Calculated properties

We ran RPBE-D3//r2SCAN+rVV10 on SiH(NMe2)3 adsorbed on α-cristobalite SiO2(101) with 2.4 OSiMe3 and 2.4 OH per nm² (intact molecule, surface coverage 0.61 nm^-2) (remark: not checked against measurements; distant slab atoms move, so it may depend on the cell's size; one of several forms of this termination) and found that its adsorption energy (negative if bound) is -0.62 eV.